Simulation summary

Compound, Space group, Method, Remark, net spin moment [μB per atom]
Ba2CuAs, R-3m, DFT (r2SCAN), -, 0.0
Na3ErCl6, "C2/m, no. 12", DFT (r2SCAN), 4f moments left out, 0.0
NdNi2Sb2, "Pnma, no. 62", DFT (r2SCAN), 4f moments left out, 0.0
Y2Os, I4/mcm, DFT (PBE), -, 0.0
ThSiSe, "Imm2, no. 44", hybrid DFT (HSE06), -, 0.0
LaBi2SbO6, "P2/c, no. 13", DFT (r2SCAN), -, 0.0
zircon-type DyVO4, -, DFT (r2SCAN), 4f moments left out, 0.0
tetragonal BaCN2, -, DFT (r2SCAN), -, 0.0